Computed values

At the r2SCAN+rVV10 level, a wurtzite Al₀.₆₇Sc₀.₃₃N(0001) film sandwiched between two Al(111) electrodes under short-circuit boundary conditions (8 cation planes thick, ordered alloy with zigzag chains of the rarer cation, fcc Al strained to fit the film, abrupt single-domain model, with 2/3 N added for each outermost cation at its top interface, polarized away from the top interface, at the interface that the polarization points away from) (remark: not checked against measurements; an electrode reconstructed) shows a surface density of contacts between the film's N and the electrode's Al of 36.2 per nm², a min. contact length (film N to electrode Al) of 1.82 Å, a mean interfacial bond length between film N and electrode Al of 1.88 Å, a surface density of contacts between the film's Sc and the electrode's Al of 10.9 per nm², a min. contact length (film Sc to electrode Al) of 2.89 Å and a mean interfacial bond length between film Sc and electrode Al of 2.90 Å.